Calculated properties

CoFeIr2 (space group I-4m2, #119)
functional: DFT (r2SCAN)
mean Bader charge (Fe): 0.70 e
mean Bader charge (Co): 0.35 e
mean Bader charge (Ir): -0.53 e

CaMgSi2O6 (space group C2/c)
functional: DFT (r2SCAN)
hole mass (at 3° from c): 2.4 m_e
hole mass (at 3° from the normal to the bc plane): 23 m_e
hole mass (along b): 31 m_e

Co3NPd (space group Pm-3m, #221)
functional: DFT (r2SCAN)
permittivity at 633 nm (ε1): 4.0
permittivity at 633 nm (ε2): 25

AlCoRuSc (space group F-43m, #216)
functional: DFT (r2SCAN)
unscreened plasma energy of free electrons: 3.48 eV
lowest plasmon: 15.53 eV
plasmonic quality −ε1/ε2 at 633 nm: 0.16
sunlight absorbed by an opaque piece: 45 %
daylight through a 10 nm film: 32 %
mean interband ε2 from 800 to 2500 nm: 36

Pa2RbSe6Tl3 (space group C2/m, #12)
functional: r2SCAN+rVV10
nearest neighbours (Pa–Se): 2.68 Å
nearest neighbours (Tl–Se): 3.14 Å
nearest neighbours (Rb–Se): 3.27 Å

Cl7PuTl4 (space group C2/m, #12)
functional: r2SCAN+rVV10
volume: 30.5 Å³/atom

Ba2MnSe3 (space group Pnma, #62)
functional: r2SCAN+rVV10
mean Bader charge (Ba): 1.44 e
mean Bader charge (Mn): 1.04 e
mean Bader charge (Se): -1.31 e

Cu11Ga9 (space group P2/m, #10)
functional: DFT (r2SCAN)
volume: 13.7 Å³/atom

Al7Pd2Y3 (space group R-3m, #166)
functional: DFT (r2SCAN)
resistivity times mean free path along worst axis: 27.1 ×10⁻¹⁶ Ω m²

AlGa3P4 (space group P-43m, #215)
functional: DFT (r2SCAN)
bulk modulus: 88 GPa

GeHfZn (space group I4/mmm, #139)
functional: DFT (r2SCAN)
interband ε2 (0.5 eV): 27
interband ε2 (0.75 eV): 24
interband ε2 (1 eV): 22
interband ε2 (1.25 eV): 23
interband ε2 (1.5 eV): 22
interband ε2 (2 eV): 14

MgPd6Y5 (space group Immm, #71)
functional: DFT (r2SCAN)
volume: 20.6 Å³/atom

AuRhSr6 (space group C2/m, #12)
functional: r2SCAN+rVV10
absorption of a small sphere in water (400 to 700 nm): 48 μm²/μm³
absorption of a small sphere in water (700 to 1350 nm): 7.9 μm²/μm³

AgBr6Na2Tl3 (space group C2/m, #12)
functional: r2SCAN+rVV10
formation energy: -1.12 eV/atom

DyCuOSe (space group P4/nmm)
functional: DFT (r2SCAN)
shear modulus: 41.4 GPa
Young's modulus: 108 GPa
Poisson ratio: 0.31
density: 8.20 g/cm³
hydrostatic bulk modulus: 91.2 GPa
universal anisotropy index: 0.71

CoY2Zn (space group P4/mmm, #123)
functional: DFT (r2SCAN)
states at the Fermi level per eV per atom of its element (Y 4d): 0.63
states at the Fermi level per eV per atom of its element (Co 3d): 0.25
states at the Fermi level per eV per atom of its element (Zn 3d): 0.013